Within MS1, Ga2Al10SiAs5Sb6 [Cm] (distant dopant pair) (remark: doubtful: it includes the strain energy of another functional's geometry) is found to have a binding energy Eb of the defect pair (negative for attraction) of 0.114 eV.
Zr2Co12GaSi6 [Pm] (closely spaced dopants) was studied in HSE06 (remark: doubtful: it includes the strain energy of another functional's geometry), where its binding energy Eb of the defect pair (negative for attraction) equals 0.646 eV.
Within PBEsol, Ag4Cu4Ti2SeS7 [Cm] (middle pair) is found to have a binding energy Eb of the defect pair (negative for attraction) of -0.021 eV.
Within BEEF-vdW, Cs7KCd4Pb4 [Cm] (closely spaced dopants) (remark: doubtful: it includes the strain energy of another functional's geometry) is found to have a binding energy Eb of the defect pair (negative for attraction) of 0.045 eV.
Within HSE06, Sn2Ge2BSi7 [P1] (closely spaced dopants) (remark: doubtful: it includes the strain energy of another functional's geometry) is found to have a binding energy Eb of the defect pair (negative for attraction) of 0.878 eV.
Within optB88-vdW, La3Ni3Au3Sn5Sb [P1] (closely spaced dopants) (remark: doubtful: it includes the strain energy of another functional's geometry) is found to have a binding energy Eb of the defect pair (negative for attraction) of -0.011 eV.
W9Tl2Si16 [P1] (closely spaced dopants) was studied in LAK (remark: doubtful: it includes the strain energy of another functional's geometry), where its binding energy Eb of the defect pair (negative for attraction) equals -0.503 eV.
Within vdW-DF2, In2Al5GeSb6 [P1] (closely spaced dopants) (remark: doubtful: it includes the strain energy of another functional's geometry) is found to have a binding energy Eb of the defect pair (negative for attraction) of 0.063 eV.